Formula  Symmetry  experiment  Theory  Result
Ba3SrCu2Se4  P1  -  DFT-r2SCAN  density 5.10 g/cm³; energy above competing phases 61 meV/atom; cohesive energy 4.43 eV/atom; states at Fermi level 0.06 per eV per atom
Ni2HfZrS6  R3m, no. 160  -  r²SCAN+rVV10  density 4.83 g/cm³; energy above competing phases 50 meV/atom; cohesive energy 5.33 eV/atom; states at Fermi level 0.39 per eV per atom
Cr2GaGe  Cmcm  -  DFT-r2SCAN  density 6.61 g/cm³; energy above competing phases 120 meV/atom; cohesive energy 3.38 eV/atom; states at Fermi level 0.59 per eV per atom
Na4Mn2Sc3RhO10  P3m1, no. 156  -  DFT-r2SCAN  density 4.28 g/cm³; energy above competing phases 89 meV/atom; cohesive energy 5.35 eV/atom
Y2Ti2Si3  I213  -  DFT-r2SCAN  density 4.46 g/cm³; energy above competing phases 309 meV/atom; cohesive energy 5.05 eV/atom; states at Fermi level 0.59 per eV per atom
K3SrF5  P21/m, no. 11  -  DFT-r2SCAN  density 3.07 g/cm³; energy above competing phases 27 meV/atom; cohesive energy 4.31 eV/atom
ferrous oxide (FeO)  P21/c, no. 14  FeO (Fm-3m): density = 5870 kg/m³  r²SCAN+U  density 5.09 g/cm³
Ca2MoSe3  P-1, no. 2  -  r²SCAN+rVV10  density 4.68 g/cm³; cohesive energy 4.71 eV/atom
MnS  P63/mmc  MnS (Fm-3m): density = 4.02 g/cm³, cohesive energy = 773 kJ/mol (heats of formation)  r²SCAN+rVV10  density 4.31 g/cm³; cohesive energy 4.38 eV/atom
MnAlO3(OH)  Pm, no. 6  -  r²SCAN+rVV10  density 4.40 g/cm³; energy above competing phases 36 meV/atom; cohesive energy 5.30 eV/atom
CuSnOF7  P-1, no. 2  -  r²SCAN+rVV10  density 4.30 g/cm³; energy above competing phases 27 meV/atom; cohesive energy 3.66 eV/atom; states at Fermi level 0.14 per eV per atom
Mg3GeO5  R-3m  -  DFT-r2SCAN  density 4.18 g/cm³; energy above competing phases -4 meV/atom; cohesive energy 5.24 eV/atom
BeB2N2  Pnnm, no. 58  -  DFT-r2SCAN  density 2.82 g/cm³; energy above competing phases 614 meV/atom; cohesive energy 5.69 eV/atom
Cr2ZnGe  I4/mcm, no. 140  -  DFT-r2SCAN  density 6.81 g/cm³; energy above competing phases 62 meV/atom; cohesive energy 3.07 eV/atom; states at Fermi level 0.48 per eV per atom
Ta2Zn4N  P3, no. 143  -  DFT-r2SCAN  density 10.68 g/cm³; energy above competing phases 97 meV/atom; cohesive energy 4.17 eV/atom; states at Fermi level 0.26 per eV per atom
Zn5FeScO8  R3m, no. 160  -  r²SCAN+U  density 5.26 g/cm³; energy above competing phases 16 meV/atom